Calculated properties

MnVN2 (R-3m), -2% [11-20] uniaxial strain by DFT-PBE → mean lateral strain ε_lat 0.511 %